{"formula": "amorphous InGaZnO4 quenched at 270 K/ps", "case": "O atom (bonded to 1 In and 2 Ga; to 1 In, 2 Ga and 1 Zn without the defect; 3.42 Å from the defect) at an O vacancy holding one H (charge +1; as H on metal; the missing O was bonded to 1 In, 1 Ga and 2 Zn; nearest metals Ga at 1.9 Å, In at 2.2 Å, Zn at 2.3 Å, Zn at 2.5 Å and Zn at 3.6 Å)", "xc": "r2SCAN", "remark": "such values missed their lab check; a learned potential made the glass; includes a lasting rearrangement of the glass", "nuclear quadrupole coupling constant C_Q of ¹⁷O [MHz]": 4.83, "EFG asymmetry parameter η": 0.17}
{"formula": "amorphous Ga-Zn oxide (Ga:Zn = 1:5)", "case": "O atom (bonded to 4 Zn; 2.80 Å from the defect) at interstitial H (charge -1; as H on metal; nearest metals Zn at 1.6 Å, Zn at 1.8 Å, Zn at 1.9 Å, Zn at 3.3 Å and Zn at 3.4 Å)", "xc": "LAK on r2SCAN geometries", "remark": "such values missed their lab check; a learned potential made the glass; usually not the lowest form at this charge", "nuclear quadrupole coupling constant C_Q of ¹⁷O [MHz]": 3.76}
{"formula": "amorphous In-Ga-Zn oxide (In:Ga:Zn = 1:3:2)", "case": "O atom (bonded to 1 In, 1 Ga and 2 Zn; 2.87 Å from the defect) at interstitial H (charge +1; as a hydroxyl; nearest metals Zn at 2.4 Å, Zn at 2.5 Å, In at 2.6 Å, Zn at 2.7 Å and Zn at 3.0 Å)", "xc": "HSE06 on r2SCAN geometries", "remark": "such values missed their lab check; a learned potential made the glass", "nuclear quadrupole coupling constant C_Q of ¹⁷O [MHz]": 2.72}
{"formula": "a-Ga-Zn-O (cation ratio Ga:Zn = 1:1)", "case": "O atom (bonded to 2 Ga and 1 Zn at 1.82 to 2.00 Å), melt-quench model no. 2, without defects", "xc": "HSE06 on r2SCAN geometries", "remark": "such values missed their lab check; a learned potential made the glass", "nuclear quadrupole coupling constant C_Q of ¹⁷O [MHz]": 4.93}
{"formula": "amorphous indium gallium zinc oxide with an atomic ratio of In:Ga:Zn = 3:1:1", "case": "O atom (bonded to 2 In, 1 Ga and 1 Zn at 1.85 to 2.25 Å), melt-quench model no. 2, without defects", "xc": "r2SCAN", "remark": "such values missed their lab check; a learned potential made the glass", "nuclear quadrupole coupling constant C_Q of ¹⁷O [MHz]": 3.06, "EFG asymmetry parameter η": 0.42}
{"formula": "amorphous indium gallium zinc oxide with an atomic ratio of In:Ga:Zn = 2:2:1", "case": "O atom (bonded to 1 In, 2 Ga and 1 Zn at 1.85 to 2.33 Å), melt-quench model no. 1, without defects", "xc": "LAK on r2SCAN geometries", "remark": "such values missed their lab check; a learned potential made the glass", "nuclear quadrupole coupling constant C_Q of ¹⁷O [MHz]": 3.67}
{"formula": "amorphous In-Zn oxide (In:Zn = 1:1)", "case": "O atom (bonded to 3 In and 1 Zn; 2.93 Å from the defect) at an O vacancy (charge 0; the missing O was bonded to 2 In and 2 Zn; nearest metals Zn at 1.6 Å, In at 2.0 Å, Zn at 2.1 Å, In at 2.3 Å and Zn at 3.4 Å)", "xc": "LAK on r2SCAN geometries", "remark": "such values missed their lab check; a learned potential made the glass; it may ionize in a larger cell", "nuclear quadrupole coupling constant C_Q of ¹⁷O [MHz]": -2.16}
{"formula": "amorphous indium gallium zinc oxide with an atomic ratio of In:Ga:Zn = 1:1:4", "case": "O atom (bonded to 1 In and 3 Zn; 2.87 Å from the defect) at an O vacancy (charge +2; the missing O was bonded to 2 In, 1 Ga and 1 Zn; nearest metals In at 1.9 Å, Zn at 2.0 Å, Ga at 2.4 Å, In at 2.6 Å and Zn at 3.2 Å)", "xc": "LAK on r2SCAN geometries", "remark": "such values missed their lab check; a learned potential made the glass; the sign means little, as η is near 1", "nuclear quadrupole coupling constant C_Q of ¹⁷O [MHz]": 2.41}
{"formula": "amorphous indium gallium zinc oxide with an atomic ratio of In:Ga:Zn = 3:1:2", "case": "O atom (bonded to 2 In and 1 Zn; 2.56 Å from the defect) at an O vacancy (charge +2; the missing O was bonded to 3 In; nearest metals In at 2.1 Å, In at 2.2 Å, In at 2.6 Å, In at 2.7 Å and Zn at 3.6 Å)", "xc": "HSE06 on r2SCAN geometries", "remark": "such values missed their lab check; a learned potential made the glass", "nuclear quadrupole coupling constant C_Q of ¹⁷O [MHz]": 5.33}
{"formula": "a-In-Ga-O (cation ratio In:Ga = 2:1)", "case": "O atom (bonded to 4 In at 2.12 to 2.45 Å), melt-quench model no. 1, without defects", "xc": "r2SCAN with semicore states", "remark": "such values missed their lab check; a learned potential made the glass", "nuclear quadrupole coupling constant C_Q of ¹⁷O [MHz]": 3.18}
{"formula": "amorphous indium gallium zinc oxide with an atomic ratio of In:Ga:Zn = 4:2:3", "case": "O atom (bonded to 2 Ga and 1 Zn at 1.81 to 1.95 Å), melt-quench model no. 1, without defects", "xc": "r2SCAN with semicore states", "remark": "such values missed their lab check; a learned potential made the glass", "nuclear quadrupole coupling constant C_Q of ¹⁷O [MHz]": 4.29}
{"formula": "amorphous In2O3", "case": "O atom (bonded to 4 In at 2.13 to 2.35 Å) (the lower in coupling of 2 such), defect-free, quenched sample 1", "xc": "r2SCAN with semicore states", "remark": "such values missed their lab check; a learned potential made the glass", "nuclear quadrupole coupling constant C_Q of ¹⁷O [MHz]": -2.09}
{"formula": "amorphous In-Ga-Zn oxide (In:Ga:Zn = 1:1:2)", "case": "O atom (bonded to 1 Ga and 2 Zn; to 1 Ga and 3 Zn without the defect; 2.73 Å from the defect) at an O vacancy holding one H (charge +1; as H on metal; the missing O was bonded to 1 Ga and 2 Zn; nearest metals Zn at 1.7 Å, Zn at 1.8 Å, Ga at 2.6 Å, Zn at 3.1 Å and Ga at 3.2 Å)", "xc": "r2SCAN", "remark": "such values missed their lab check; a learned potential made the glass", "nuclear quadrupole coupling constant C_Q of ¹⁷O [MHz]": -2.99, "EFG asymmetry parameter η": 0.77}
{"formula": "amorphous In-Ga-Zn oxide (In:Ga:Zn = 2:1:1)", "case": "O atom (bonded to 1 In and 2 Zn at 1.92 to 2.05 Å), defect-free, quenched sample 5", "xc": "r2SCAN with semicore states", "remark": "such values missed their lab check; a learned potential made the glass; the sign means little, as η is near 1", "nuclear quadrupole coupling constant C_Q of ¹⁷O [MHz]": 4.74}
{"formula": "amorphous Ga2O3", "case": "O atom (bonded to 3 Ga; 2.55 Å from the defect) at interstitial H (charge +1; as a hydroxyl; nearest metals Ga at 2.4 Å, Ga at 2.5 Å, Ga at 2.6 Å, Ga at 2.6 Å and Ga at 2.7 Å)", "xc": "HSE06 on r2SCAN geometries", "remark": "such values missed their lab check; a learned potential made the glass", "nuclear quadrupole coupling constant C_Q of ¹⁷O [MHz]": 7.03}
{"formula": "a-In-Zn-O (cation ratio In:Zn = 1:3)", "case": "O atom (bonded to 2 In and 2 Zn; 2.45 Å from the defect) at an O vacancy holding one H (charge -1; as H on metal; the missing O was bonded to 1 In and 3 Zn; nearest metals In at 1.4 Å, Zn at 1.8 Å, Zn at 2.1 Å, Zn at 2.7 Å and Zn at 3.3 Å)", "xc": "HSE06 on r2SCAN geometries", "remark": "such values missed their lab check; a learned potential made the glass; it may ionize in a larger cell; metals trap two of the electrons, and in HSE06 such forms are almost never as stable as charge +1; the sign means little, as η is near 1", "nuclear quadrupole coupling constant C_Q of ¹⁷O [MHz]": -1.67}
{"formula": "amorphous In-Ga oxide (In:Ga = 3:1)", "case": "O atom (bonded to 4 In; 2.58 Å from the defect) at interstitial H (charge -1; as a hydroxyl; nearest metals In at 2.5 Å, In at 2.7 Å, In at 2.7 Å, In at 2.7 Å and In at 2.8 Å)", "xc": "HSE06 on r2SCAN geometries", "remark": "such values missed their lab check; a learned potential made the glass; it may ionize in a larger cell; metals trap two of the electrons, and in HSE06 such forms are almost never as stable as charge +1", "nuclear quadrupole coupling constant C_Q of ¹⁷O [MHz]": 3.34}
{"formula": "a-Ga-Zn-O (cation ratio Ga:Zn = 5:1)", "case": "O atom (bonded to 2 Ga and 1 Zn at 1.84 to 2.07 Å), melt-quench model no. 2, without defects", "xc": "r2SCAN", "remark": "such values missed their lab check; a learned potential made the glass", "nuclear quadrupole coupling constant C_Q of ¹⁷O [MHz]": 5.29, "EFG asymmetry parameter η": 0.07}
{"formula": "amorphous indium gallium zinc oxide with an atomic ratio of In:Ga:Zn = 5:1:3", "case": "O atom (bonded to 2 In and 1 Ga; to 2 In, 1 Ga and 1 Zn without the defect; 2.51 Å from the defect) at an O vacancy (charge +2; the missing O was bonded to 1 Ga and 2 Zn; nearest metals Zn at 2.4 Å, Ga at 2.5 Å, Zn at 2.7 Å, Zn at 3.0 Å and Zn at 3.4 Å)", "xc": "r2SCAN", "remark": "such values missed their lab check; a learned potential made the glass; includes a lasting rearrangement of the glass; the sign means little, as η is near 1", "nuclear quadrupole coupling constant C_Q of ¹⁷O [MHz]": 4.45, "EFG asymmetry parameter η": 0.98}
{"formula": "amorphous In-Ga-Zn oxide (In:Ga:Zn = 2:3:1)", "case": "O atom (bonded to 2 In and 1 Ga; 3.82 Å from the defect) at interstitial H (charge -1; as a hydroxyl; nearest metals Ga at 2.4 Å, In at 2.6 Å, Ga at 2.6 Å, In at 3.0 Å and Zn at 3.1 Å)", "xc": "HSE06 on r2SCAN geometries", "remark": "such values missed their lab check; a learned potential made the glass; metals trap two of the electrons, and in HSE06 such forms are almost never as stable as charge +1", "nuclear quadrupole coupling constant C_Q of ¹⁷O [MHz]": 4.99}
{"formula": "amorphous In-Ga-Zn oxide (In:Ga:Zn = 1:4:1)", "case": "O atom (bonded to 1 In, 2 Ga and 1 Zn; 2.47 Å from the defect) at an O vacancy (charge +2; the missing O was bonded to 3 Ga; nearest metals Ga at 1.8 Å, Ga at 2.1 Å, Ga at 2.3 Å, In at 2.8 Å and Ga at 3.3 Å)", "xc": "HSE06 on r2SCAN geometries", "remark": "such values missed their lab check; a learned potential made the glass; includes a lasting rearrangement of the glass", "nuclear quadrupole coupling constant C_Q of ¹⁷O [MHz]": 3.81}
{"formula": "a-In-Ga-O (cation ratio In:Ga = 1:2)", "case": "O atom (bonded to 1 In and 2 Ga at 1.82 to 2.18 Å), melt-quench model no. 1, without defects", "xc": "r2SCAN", "remark": "such values missed their lab check; a learned potential made the glass", "nuclear quadrupole coupling constant C_Q of ¹⁷O [MHz]": 4.43, "EFG asymmetry parameter η": 0.59}